Calculated properties

DFT-PBEsol run on PtRh4Ti5 in P4/mmm finished: E_f = -0.75 eV/atom
r²SCAN+SOC run on Ba2Al6BiSb in Amm2 (remark: doubtful: it includes the strain energy of another functional's geometry) finished: E_f = -0.27 eV/atom
MACE-MPA-0 (machine-learned potential) run on BaCaCu2Si2 in P-3m1, trigonal finished: E_f = -0.33 eV/atom
DFT-HSE06 run on CN3Nb4 in P-3m1, trigonal (remark: doubtful: it includes the strain energy of another functional's geometry) finished: E_f = -1.11 eV/atom